{"formula": "hexagonal InGaO3(10-12)/cubic YN(100) interface", "xc": "r2SCAN+rVV10", "ideal work of separation [J/m^2]": 1.80, "minimum distance across the interface d_min [Å]": 2.13, "interfacial dipole [eV]": 2.66}
{"formula": "hexagonal La(0001)/cubic LaAlO3(110) interface", "xc": "r2SCAN+rVV10", "remark": "this method failed a lab check: work of separation", "ideal work of separation [J/m^2]": 1.86}
{"formula": "CrB-structured NbB(111)–AgMg(110) interface", "xc": "r2SCAN+rVV10", "ideal work of separation [J/m^2]": 2.68, "work of adhesion Wad (at most 2γ_metal) [J/m^2]": 2.18, "equilibrium contact angle [deg]": 0, "film–substrate separation [Å]": 2.07}
{"formula": "I41/amd YSi2(101) on C2/c Bi2Ti4O11(100)", "xc": "r2SCAN+rVV10", "remark": "this method failed a lab check: work of separation", "ideal work of separation [J/m^2]": 1.65}
{"formula": "pseudobrookite-structured Ta3N5(110)–Cr(110) interface", "xc": "r2SCAN+rVV10", "remark": "this method failed its lab check", "ideal work of separation [J/m^2]": 2.48, "work of adhesion Wad (at most 2γ_metal) [J/m^2]": 2.48, "equilibrium contact angle [deg]": 102}
{"formula": "Fm-3m NbC(100) on P63/mmc Tm(0001)", "xc": "r2SCAN+rVV10", "ideal work of separation [J/m^2]": 3.08, "minimum distance across the interface d_min [Å]": 2.38, "ΔΦ (NbC relative to Tm) [eV]": 0.24}
{"formula": "Fm-3m CaSe(100) on I4/mmm BaO2(001)", "xc": "r2SCAN+rVV10", "ideal work of separation [J/m^2]": 0.42, "minimum distance across the interface d_min [Å]": 2.50, "interfacial dipole [eV]": 0.61}
{"formula": "P213 RhSi(100) on Fm-3m TaC(100)", "xc": "r2SCAN+rVV10", "ideal work of separation [J/m^2]": 2.59, "minimum distance across the interface d_min [Å]": 2.09, "ΔΦ (RhSi relative to TaC) [eV]": 1.06}